Calculated properties

gas-phase dissociation ScCl3(SMe2) → ScCl3 + Me2S / ωB97M-V//ωB97X-D3(BJ) (remark: not checked against measurements) / bond dissociation energy at 0 K: 1.33 eV
neutral Xe atom interacting with a neutral Os atom in vacuum, zero of energy at infinitely separated atoms, lowest electronic state obtained / scalar-relativistic ωB97M-V (remark: not checked against measurements; lacks spin-orbit coupling, which matters here) / interaction energy (2 Å apart): 5.083 eV / interaction energy (2.2 Å apart): 2.224 eV / interaction energy (2.4 Å apart): 1.243 eV / interaction energy (2.6 Å apart): 0.731 eV / interaction energy (2.8 Å apart): 0.431 eV / interaction energy (3 Å apart): 0.257 eV
the gas-phase oxygen transfer Ru(C6H6) + N2O → RuO(C6H6) + N2 / ωB97X-V / Hirshfeld charge on the Ru in the first reactant: 0.20 e
CuCl + CH3OH → CuH(CH3O)Cl (gas phase, oxidative addition) / transition-state theory with Eckart tunneling on PBE0-D3(BJ)//ωB97X-D3(BJ) (remark: the same calculation in ωB97M-V missed its lab check on rates; needs a change of spin, so may be far slower; may be far slower at low pressure; the pair may be trapped as a complex; a path in another spin may be far faster) / log10 of the rate constant in cm³ molecule⁻¹ s⁻¹ (100 °C, triplet path, high-pressure limit): -46.5 / log10 of the rate constant in cm³ molecule⁻¹ s⁻¹ (200 °C, triplet path, high-pressure limit): -39.3 / log10 of the rate constant in cm³ molecule⁻¹ s⁻¹ (300 °C, triplet path, high-pressure limit): -34.6 / log10 of the rate constant in cm³ molecule⁻¹ s⁻¹ (400 °C, triplet path, high-pressure limit): -31.2
amorphous 1:4:1 indium-gallium-zinc oxide, Ga atom (bonded to 4 O at 1.83 to 1.95 Å), pristine structure from quench run 2 / LAK on r2SCAN geometries (remark: such values missed their lab check; a learned potential made the glass; the sign means little, as η is near 1) / quadrupole coupling C_Q of ⁷¹Ga: 17.5 MHz
aqueous wet-etch step in which two HF together break the Si-O bond of the SiO2 model Si(OSiH3)(OH)2-OSiH3, 1 M pre-complexed etchant, +3 explicit H2O, associative route / ωB97M-V/SMD//B3LYP-D4 (remark: this method missed its lab check) / Gibbs energy barrier at 25 °C (largest rise from the reactants or any minimum reached first): 60.6 kJ/mol / log10 of the Eyring rate per bond in s⁻¹ (25 °C, 1 mol/L of preassociated etchant): 2.2
Si (silicon), nearest-neighbor Pt_Si–H_i pair, charge 0, Cs symmetry, local vibrational mode: the 3rd highest of 3, a bend or wag of H across its bond to Pt / r²SCAN / share of the mode's kinetic energy (on the defect's H): 0.90 / share of the mode's kinetic energy (on a nearby Si): 0.04 / angle of the motion from a ⟨110⟩ direction (for the defect's H): 8 degrees
substitutional Si on the Ta site 0.9 Å below the N-terminated ε-TaN(10-11) surface / BEEF-vdW on rescaled rev-vdW-DF2 geometries (remark: the same calculation in rev-vdW-DF2 missed its lab check on pure metals) / substitution energy (Si taken from solid Si, Ta returned to solid Ta): 1.67 eV / segregation energy (from the like site 3.3 Å deep, negative if this site is favored): -0.89 eV
GaN (gallium nitride), nearest-neighbor H_i–N_i pair, ground-state configuration in each charge state / DD-r2SCAN (remark: not checked against measurements) / transition level above valence band (+1/0): 1.97 eV / pressure coefficient of the transition level's height above the valence band (+1/0): -4 meV/GPa / pressure coefficient of the transition level's depth below the conduction band (+1/0): 41 meV/GPa
amorphous SiO2 surface with an OH density of 4.1 nm⁻², reaction [CH3O3S]* + Mo(CO)6 → [CH3O3S]Mo(CO)5* + CO at a full inhibitor layer of methanesulfonic acid (bound by MeSO3H + OH* → CH3SO3* + H2O; 3.4 per nm²), less one molecule per cell,, 1.45 nm² periodic slab, gas held at 10 Pa / transition-state theory on optB88-vdW//r2SCAN+rVV10 (remark: not checked against measurements; one patch of a glass that a learned potential made; the slab has a lower form; with estimated vibrations) / log10 of the rate constant of the reaction from the adsorbed state in s⁻¹ (250 °C): -2.5
Sn3Pd (Cmce), r2SCAN-optimized geometry with lattice parameters b < c < a / HSE / ballistic conductance per area (across the (001) plane): 0.365 ×10¹⁵ S/m² / ballistic conductance per area (across the (100) plane): 0.392 ×10¹⁵ S/m² / ballistic conductance per area (across the (010) plane): 0.397 ×10¹⁵ S/m² / ballistic conductance per area (across the (110) plane): 0.417 ×10¹⁵ S/m² / ballistic conductance per area (across the (101) plane): 0.388 ×10¹⁵ S/m² / ballistic conductance per area (across the (011) plane): 0.383 ×10¹⁵ S/m²
C2H6* → C2H5* + H* on Co/Si-terminated CoSi(100) / rev-vdW-DF2 (remark: this method missed its lab check) / activation barrier from the adsorbed reactant: 0.70 eV / energy of the transition state relative to the gas-phase reactant: 0.33 eV
an O vacancy near the interface of amorphous HfO2 on amorphous In3GaZn2O8, 0.5 Å into the amorphous In3GaZn2O8 from interface 2, total charge 0, reaction: the O vacancy + H2 → 2 H on its cations / r²SCAN (remark: one path at one site in one model; may include a change elsewhere in the stack; a lower spin state wasn't relaxed; not checked against measurements) / energy of the transition state relative to the neutral site alone and H2 in the gas: 1.65 eV
2H-tungsten diselenide, Au_W defect / r2SCAN+rVV10 (remark: this charge state isn't settled) / Bader charge of the Au atom (defect charge -1): 0.05 e / Bader charge of the Au atom (defect charge -2): 0.04 e
Ru(0001) slab with an ordered (2×2) overlayer of O adatoms in threefold hcp positions (¼ monolayer), N atom (bonded to 2 C and Si; one of 3 alike) of intact adsorbed SiH(NMe2)3, at a coverage of 0.99/nm² / PBEsol ΔSCF on r2SCAN+rVV10 geometries (remark: its lab check passed, but had no case like this; at best metastable, as a reacted form is lower) / core-level N 1s binding energy (from the Fermi level, calibrated to one measured line): 399.08 eV
indium gallium oxide (amorphous, 1 In per 5 Ga), In atom (bonded to 6 O; 3.99 Å from the defect) at interstitial H (charge -1; as a hydroxyl; nearest metals Ga at 2.5 Å, In at 2.5 Å, Ga at 2.5 Å, Ga at 2.8 Å and In at 2.9 Å) / r²SCAN (remark: not checked against measurements; a learned potential made the glass; metals trap two of the electrons, and in HSE06 such forms are almost never as stable as charge +1; without the cell's charged background, about 0.2 eV higher per unit of positive charge; with the core hole its sign may differ) / initial-state In 1s binding-energy shift (relative to its element's mean in the defect-free film): -0.30 eV / initial-state In 1s binding-energy shift (relative to the same atom without the defect): 0.02 eV
gas-phase ion-pair formation e⁻ + Cu(allyl) → Cu⁻ + allyl⁺ + e⁻ / PBE0-D3(BJ)//ωB97X-D3(BJ) (remark: not checked against measurements) / thermochemical threshold energy at 0 K: 8.76 eV
interstitial-type Si defect near the boundary of a SiO2 layer on Si3N4, 6.6 Å into the amorphous Si3N4 from interface 2, bonded to 4 N at charge +4, bonded to 1 H + 2 N + 1 Si at charge -2, Fermi level at the VBM of amorphous Si3N4, against Si / r²SCAN (remark: one site in one model; includes a wider rearrangement of the stack; the defect moves or rebonds away from this site; not converged with the cell's size; not checked against measurements) / formation energy (charge +4): -2.91 eV / formation energy (charge -2): 5.21 eV
AlN (aluminum nitride) (P6_3mc), ordered alloy with Ga on 1 of 4 Al sites, wurtzite-type, uncharged Al3GaN4 cell in space group P3m1 with full (0001) monolayers of Ga, [0001] tensile loading with all other stresses relaxed to zero / r²SCAN / transverse strain (along [2-1-10], at 1% tensile strain): -0.2 % / transverse strain (along [2-1-10], at 2.5% tensile strain): -0.4 % / transverse strain (along [2-1-10], at 5% tensile strain): -0.8 % / transverse strain (along [2-1-10], at 7.5% tensile strain): -1.0 % / transverse strain (along [2-1-10], at 10% tensile strain): -1.2 % / transverse strain (along [2-1-10], at 12.5% tensile strain): -1.3 %
interstitial hydrogen in amorphous gallium zinc oxide (Ga:Zn = 1:5), sample #4, 150 atoms / r2SCAN + transition-state theory (remark: a learned potential made the glass; the activation energy is too high, to judge by measurements) / activation energy of the defect's diffusivity (charge +1, 100 to 400 °C): 1.02 eV / log10 of the diffusivity's Arrhenius prefactor in cm²/s (charge +1, 100 to 400 °C): -1.4
Hf0.5Zr0.5O2 (orthorhombic, (100) orientation) on SiO2 (amorphous), O atom (bonded to 1 Si at 1.63 Å and 1 Zr at 2.02 Å with an angle of 164°; at the interface) in a stack / HSE06 ΔSCF (remark: atoms' shifts narrowly missed their lab check; one small model of the interface; the alloy is an ordered stand-in) / core-level O 1s binding-energy shift (relative to the mean line inside the orthorhombic Hf0.5Zr0.5O2): 0.40 eV
a 5-atom Mo cluster on bare TiN(111), ending in Ti, lowest heaped or upright form / GGA-PBEsol (remark: includes a change of the slab's own moment; the slab's magnetism may be an artefact) / shortest Mo-Mo distance within the cluster: 2.23 Å / shortest distance to a surface Ti atom: 2.41 Å / net Bader charge on the cluster: -1.97 e / net Hirshfeld spin moment on the cluster: 0.0 μB / adhesion energy against the free cluster frozen in this shape (positive if bound): 14.55 eV
the gas-phase reaction CuF2 → CuF + F / r2SCAN-D4//PBE0-D3(BJ) (remark: the program warned about an electronic state) / bond dissociation enthalpy at 298 K: 387.0 kJ/mol
gas-phase electron-impact dissociative ionization e + SnCl(OH) → Sn(OH)⁺ + Cl + 2e / CCSD(T)//ωB97X-D3(BJ) (remark: not checked against measurements) / thermochemical threshold energy at 0 K: 10.84 eV